Within DFT-HSE06, monoclinic (P21/c) HfO2 with Y on 12.5% of the cation sites and compensating vacancies on 3.12% of the O sites, with the dopants clustered on neighbouring sites (stress-free, Hf28Y4O62 cell) (remark: not checked against measurements) is found to have an ε_∞ (mean) of 4.14.
Hf(OtBu)4 adsorbed on Mo(110), with half a layer of O in threefold hollows (2×1) (coverage 0.55 per nm², reacted: split into HfC12H27O3 (on O) and C4H9O (on Mo), 1 Hf-O bond opened) was studied in r2SCAN+rVV10 (remark: not checked against measurements; other products may be lower), where its energy of reactive adsorption from the gas phase, negative for exothermic adsorption equals -2.56 eV.
CH2C(O)CHC(CH2)O* dissociation into CH2C(CH)O* and CH2CO* on Ru(10-15) was studied in harmonic transition-state theory on RPBE//rev-vdW-DF2, where its log10 of the rate constant of the forward reaction in s⁻¹ at 200 °C equals 2.0, its log10 of the rate constant of the forward reaction in s⁻¹ at 300 °C equals 4.0, its log10 of the rate constant of the forward reaction in s⁻¹ at 400 °C equals 5.4 and its 300 °C reverse rate constant per site at unit coverages, log10(k/s⁻¹) equals 5.3.
Within HSE06 on r2SCAN+rVV10 geometries, the 180° domain wall parallel to (11-20) in Al0.500Mg0.250Zr0.250N (wurtzite, P6_3mc) (armchair inversion domain boundary, single random configuration of 240 sites) (remark: not checked against measurements; the walls aren't all flat) is found to have a DW energy of 161 mJ/m² and a mean energy barrier for one-step propagation of a planar domain wall of 103 mJ/m².
The reaction PH3(g) → PH2* + H* (dissociative adsorption) at two bonded surface atoms (bare Ge and bare Ge) on otherwise H-covered Ge(110) (1.36 nm² cell) was studied in transition-state theory on RPBE//r2SCAN+rVV10 (remark: r2SCAN+rVV10 missed its lab check on barriers), where its log10 of the gas-surface reaction rate in s⁻¹ per free site at a reactant gas pressure of 1 Torr and 300 °C equals -4.0, its log10 of the gas-surface reaction rate in s⁻¹ per free site at a reactant gas pressure of 1 Torr and 400 °C equals -3.1 and its log10 of the gas-surface reaction rate in s⁻¹ per free site at a reactant gas pressure of 1 Torr and 500 °C equals -2.4.
an M-phase (P21/c) ZrO2 (001) film with 7 layers of metal ions and vacuum on both sides (uncovered surfaces) was studied in HSE06 on r2SCAN+rVV10 geometries (remark: not checked against measurements; the k-mesh can miss a band edge), where its bulk-referenced electron affinity (average of the two surfaces) equals 3.09 eV.
Within transition-state theory on rev-vdW-DF2//r2SCAN+rVV10, MoO2Cl2 adsorbed on a full inhibitor layer of ethanol (bound by EtOH → C2H5O* + ½ H2; 5.4 per nm²), less one molecule per cell, on clean cobalt (0001) surface (1.47 nm² surface unit cell, gas-phase pressure of 10 Pa) (remark: not checked against measurements; the reference layer relaxed to a lower form; with estimated vibrations) is found to have a lg θ_eq for molecular adsorption at 400 °C, with no reactions considered of -0.2.
Within r2SCAN+rVV10, MgCp2 adsorbed on bare bixbyite In2O3(111) (not dissociated, surface concentration 0.56E14 cm-2) (remark: partly dissociated, with a bond stretched by over 18%) is found to have a total Bader charge summed over the adsorbate atoms, net of nuclear charge of 0.23 e and a ΔE_vac on adsorption of -0.02 eV.
interstitial H in amorphous In-Ga-Zn-O with an In:Ga:Zn atomic ratio of 5:1:6 (independent structural model 6 with 162 atoms) was studied in HISS + transition-state theory with r2SCAN prefactors (remark: a learned potential made the glass; the activation energy is too high, to judge by measurements), where its lg(D / cm² s⁻¹) at 100 °C for q = +1 equals -16.8, its lg(D / cm² s⁻¹) at 200 °C for q = +1 equals -13.4, its lg(D / cm² s⁻¹) at 300 °C for q = +1 equals -11.2 and its lg(D / cm² s⁻¹) at 400 °C for q = +1 equals -9.7.
Within r2SCAN+rVV10, Ta(NMe2)5 adsorbed on Si(100)-(2×1), with one F on each dimer atom (not dissociated, surface concentration 0.85E14 cm-2) (remark: not checked against measurements; at best metastable, as a reacted form is lower in r2SCAN+rVV10) is found to have an E_ads (negative for stable adsorption) of -0.99 eV.
the product complex of the gas-phase reaction RuCp2 + Si(CH3)(OSiH3)3 → Ru(CH3)Cp + Si(OSiH3)3(cyclo[CHCHCHCHCH]) (singlet; second reactant: a molecular model of a methyl; surface modeled: a low-k organosilicate) was studied in ωB97X-D3(BJ), where its Si-C bond distance (bond that forms during the reaction) equals 1.86 Å and its MBO of the Si–C bond that forms in the reaction equals 1.07.
Within DFT (LDA), CaTiO3 (perovskite, 8 f.u. cell, 3 Sn in place of Ti) (one stress-free quasi-random supercell, space group: P1, pseudocubic axes: a ≤ b ≤ c, single domain, temperature: 0 K, strain: fixed) (remark: the same calculation in r2SCAN+rVV10 missed its lab check; the cell is polar, so this may be a frozen ferroelectric's response; r2SCAN+rVV10 overestimates undoped CaTiO3's permittivity) is found to have a lowest principal value of the static dielectric constant κ of 47.1, a middle eigenvalue of the static dielectric tensor of 92.5 and a highest principal value of the static permittivity tensor of 120.